{"compound": "C7H9N", "space_group": "Fdd2, orthorhombic", "system": "pressure: 2 GPa", "method": "HSE06+D3", "calculated smallest direct gap [eV]": 5.302}
{"compound": "WMo2S3Se3", "space_group": "Cm, monoclinic", "method": "HSE06+D3(BJ)", "calculated smallest direct gap [eV]": 1.910, "hole mass (harmonic mean over directions) [m_e]": 0.643}